Computed values

Within r2SCAN, MgSiF6 (magnesium hexafluorosilicate) [R-3, no. 148] is found to have a volume of 11.2 Å³/atom. Within r²SCAN+U, 2H-barium manganite [P6_3/mmc, no. 194] is found to have an energy of formation of -2.54 eV/atom. CrAlSc3N5 [Cm, no. 8] was studied in r2SCAN, where its volume equals 10.7 Å³/atom. Within r2SCAN, the (011) facet of NiCrY2Si4 [Pmmn, no. 59] is found to have a work function of 3.44 eV. Within r²SCAN+rVV10, Li5MgSbTe2 [P3m1] is found to have a shear modulus of 23 GPa and a Young's modulus of 54 GPa. Within r2SCAN, CuGaO3 [R-3m] is found to have a net moment of 0.00 μB/atom. K4BN2Cl [P321, no. 150] was studied in r2SCAN, where its density equals 1.93 g/cm³, its energy above competing phases equals 53 meV/atom and its cohesive energy equals 3.49 eV/atom. The (110) surface of Mn2Ti7Nb2N9 [I4/mmm] was studied in r2SCAN, where its work function equals 3.06 eV. Within r2SCAN, Y2Si5 [Cmcm, no. 63] (spin-unpolarized) is found to have an energy of formation of -0.34 eV/atom. Within r2SCAN, Ga5K12Ge7H41 [Pm, no. 6] is found to have a bulk modulus of 13 GPa. IrHfPtO6 [Pmn2_1, no. 31] was studied in r2SCAN, where its net moment equals 0.00 μB/atom. Within r2SCAN, the (-111) facet of Rb4KBaMg8Ga8(NO)F48·2H2O [P1, no. 1] (remark: perhaps lowered by a distortion) is found to have a surface energy of 0.66 J/m2. PtY2Ge [Pmn2_1, no. 31] was studied in r2SCAN, where its volume equals 22.7 Å³/atom. Within r²SCAN+rVV10, Ni2AgN4F5 [I4/mmm, no. 139] is found to have a net moment of 0.00 μB/atom. YRuB2O6 [R-3, no. 148] was studied in r2SCAN (remark: the magnetic order is undecided), where its net moment equals 0.10 μB/atom. Within r²SCAN+rVV10, Ag3ScZrTe5 [Pnma] is found to have a net moment of 0.00 μB/atom.